{"compound": "diamond cubic Si", "space_group": "Fd-3m", "system": "Al on Si's site next to a vacancy of Si, net spin 1 μB at charge 0 and 2 μB at charge -1", "method": "DFT (r2SCAN)", "remark": "the spin is unsure; such barriers missed their lab check, and real ones can be far lower", "height of the crossing point above the initial-state minimum in the configuration coordinate diagram, electron capture at q = 0 [eV]": 1.79, "Marcus barrier for hole capture in charge state -1 [eV]": 1.04}
{"compound": "InGaZnO₄", "space_group": "P2/m, no. 10", "system": "phosphorus at the oxygen position, ordered cations, at the O site with nearest neighbours 3 In + 1 Zn (d_avg = 2.12 Å), spin moment 1 μB in the +6 charge state and 0 μB in the +5 charge state", "method": "HISS", "remark": "it has rearranged away from the named sites; one charge is never the lowest (negative U); an unsure charge correction; such barriers missed their lab check, and real ones can be far lower", "height of the crossing point above the initial-state minimum in the configuration coordinate diagram, electron capture at q = +6 [eV]": 1.38, "E_b (Marcus), electron capture, q = +6 [eV]": 0.83, "height of the crossing point above the initial-state minimum in the configuration coordinate diagram, hole capture at q = +5 [eV]": 0.01, "Marcus barrier for hole capture in charge state +5 [eV]": 0.01}
{"compound": "monoclinic HfO₂", "system": "defect pair of carbon at the oxygen position and interstitial hydrogen, at the O site with 3 Hf neighbors (average distance 2.08 Å), spin moment 0 μB in the +1 charge state and 1 μB in the 0 charge state", "method": "DD-r2SCAN", "remark": "it has rearranged away from the named sites; a lower electronic state was found; one charge is never the lowest (negative U); the carrier changes its orbital on the way; one vibration describes it poorly; from an extrapolated curve; such barriers missed their lab check, and real ones can be far lower", "height of the crossing point above the initial-state minimum in the configuration coordinate diagram, electron capture at q = +1 [eV]": 0.06, "E_b (Marcus), electron capture, q = +1 [eV]": 0.00}
{"compound": "Ge", "system": "silver at a substitutional site, total spin moment of 1 μB in the 0 charge state and 2 μB in the -1 charge state", "method": "DD-r2SCAN", "remark": "the spin is unsure; from an extrapolated curve; such barriers missed their lab check, and real ones can be far lower", "height of the crossing point above the initial-state minimum in the configuration coordinate diagram, hole capture at q = -1 [eV]": 0.32}
{"compound": "4H-SiC", "system": "defect pair of magnesium at the silicon position and a carbon vacancy, hk pair with h on the C sublattice and k on the Si sublattice, net magnetic moment 0 μB when the charge is 0 and 1 μB when it is -1", "method": "hybrid DFT (HSE06)", "remark": "such barriers missed their lab check, and real ones can be far lower", "height of the crossing point above the initial-state minimum in the configuration coordinate diagram, electron capture at q = 0 [eV]": 0.17, "E_b (Marcus), electron capture, q = 0 [eV]": 0.10, "height of the crossing point above the initial-state minimum in the configuration coordinate diagram, hole capture at q = -1 [eV]": 2.34, "Marcus barrier for hole capture in charge state -1 [eV]": 1.79}
{"compound": "monoclinic ZrO₂", "system": "interstitial fluorine, spin-polarized, total moment 2 μB at charge state +1 and 1 μB at charge state 0, not the lowest-energy structure but a metastable one at charge state +1", "method": "hybrid DFT (HSE06)", "remark": "the same atoms are lower as another defect; the host also self-traps holes; such barriers missed their lab check, and real ones can be far lower", "height of the crossing point above the initial-state minimum in the configuration coordinate diagram, hole capture at q = 0 [eV]": 0.07}
{"compound": "AlN", "system": "carbon at the nitrogen position, total spin moment of 1 μB in the 0 charge state and 0 μB in the -1 charge state", "method": "HISS", "remark": "this level is far from its measurements; from an extrapolated curve; such barriers missed their lab check, and real ones can be far lower", "height of the crossing point above the initial-state minimum in the configuration coordinate diagram, hole capture at q = -1 [eV]": 0.59}
{"compound": "beta-Si₃N₄", "system": "interstitial iridium, spin-polarized, total moment 1 μB at charge state -2 and 0 μB at charge state -3, not the lowest-energy structure but a metastable one at charge state -3", "method": "HISS", "remark": "one charge is never the lowest (negative U); such barriers missed their lab check, and real ones can be far lower", "height of the crossing point above the initial-state minimum in the configuration coordinate diagram, electron capture at q = -2 [eV]": 0.12, "E_b (Marcus), electron capture, q = -2 [eV]": 0.17}
{"compound": "wurtzite GaN", "space_group": "P63mc", "system": "Ir on Ga's site, net spin 1 μB at charge +1 and 2 μB at charge 0", "method": "DFT (r2SCAN)", "remark": "from an extrapolated curve; such barriers missed their lab check, and real ones can be far lower", "height of the crossing point above the initial-state minimum in the configuration coordinate diagram, hole capture at q = 0 [eV]": 0.43}
{"compound": "beta-Ga₂O₃", "space_group": "C2/m, no. 12", "system": "gallium vacancy, 4-coordinate Ga site, mean Ga–O bond length 1.84 Å, spin-only moments 2 μB (charge -1) and 1 μB (charge -2), charge -2 in a higher-lying local minimum", "method": "HISS", "remark": "one charge is never the lowest (negative U); the host also self-traps holes; from an extrapolated curve; such barriers missed their lab check, and real ones can be far lower", "height of the crossing point above the initial-state minimum in the configuration coordinate diagram, hole capture at q = -2 [eV]": 0.46}
{"compound": "zinc-blende Si₀.₅Ge₀.₅", "space_group": "F4̄3m, no. 216", "system": "mercury at the silicon position, ordered alloy, total magnetic moment 2 μB for q = 0 and 1 μB for q = -1", "method": "DFT (r2SCAN)", "remark": "the spin is unsure; the carrier changes its orbital on the way; from an extrapolated curve; such barriers missed their lab check, and real ones can be far lower", "height of the crossing point above the initial-state minimum in the configuration coordinate diagram, electron capture at q = 0 [eV]": 0.93, "height of the crossing point above the initial-state minimum in the configuration coordinate diagram, hole capture at q = -1 [eV]": 0.33}
{"compound": "ordered Hf₀.₅Zr₀.₅O₂", "space_group": "Pc, no. 7", "system": "manganese at the hafnium position, total spin moment of 3 μB in the 0 charge state and 4 μB in the -1 charge state", "method": "DD-r2SCAN", "remark": "from an extrapolated curve; such barriers missed their lab check, and real ones can be far lower", "height of the crossing point above the initial-state minimum in the configuration coordinate diagram, electron capture at q = 0 [eV]": 1.29}
{"compound": "alpha-Al₂O₃", "space_group": "R3̄c, no. 167", "system": "selenium at the oxygen position, spin-polarized, total moment 1 μB at charge state +3 and 0 μB at charge state +2, not the lowest-energy structure but a metastable one at charge state +3", "method": "DFT (r2SCAN)", "remark": "one charge is never the lowest (negative U); such barriers missed their lab check, and real ones can be far lower", "height of the crossing point above the initial-state minimum in the configuration coordinate diagram, hole capture at q = +2 [eV]": 0.09, "Marcus barrier for hole capture in charge state +2 [eV]": 0.10}
{"compound": "bixbyite In2O3", "space_group": "Ia-3", "system": "vanadium (V, which isn't a vacancy) on In's site, on the In site with 6 O neighbours at a mean 2.19 Å, net spin 1 μB at charge +1 and 2 μB at charge 0", "method": "hybrid DFT (HSE06)", "remark": "the carrier changes its orbital on the way; such barriers missed their lab check, and real ones can be far lower", "height of the crossing point above the initial-state minimum in the configuration coordinate diagram, electron capture at q = +1 [eV]": 0.16}
{"compound": "C", "space_group": "Fd3̄m, no. 227", "system": "beryllium at a substitutional site, total spin moment of 2 μB in the 0 charge state and 1 μB in the -1 charge state", "method": "hybrid DFT (HSE06)", "remark": "the spin is unsure; the carrier changes its orbital on the way; from an extrapolated curve; such barriers missed their lab check, and real ones can be far lower", "height of the crossing point above the initial-state minimum in the configuration coordinate diagram, hole capture at q = -1 [eV]": 0.83}
{"compound": "alpha-quartz SiO₂", "system": "copper at the silicon position, total spin moment of 3 μB in the 0 charge state and 2 μB in the -1 charge state", "method": "DFT (r2SCAN)", "remark": "such barriers missed their lab check, and real ones can be far lower", "height of the crossing point above the initial-state minimum in the configuration coordinate diagram, hole capture at q = -1 [eV]": 0.30, "Marcus barrier for hole capture in charge state -1 [eV]": 0.18}
{"compound": "sinoite (Si₂N₂O)", "system": "silicon vacancy, total spin moment of 1 μB in the -3 charge state and 0 μB in the -4 charge state", "method": "DD-r2SCAN", "remark": "an unsure charge correction; such barriers missed their lab check, and real ones can be far lower", "height of the crossing point above the initial-state minimum in the configuration coordinate diagram, electron capture at q = -3 [eV]": 0.50, "E_b (Marcus), electron capture, q = -3 [eV]": 0.56}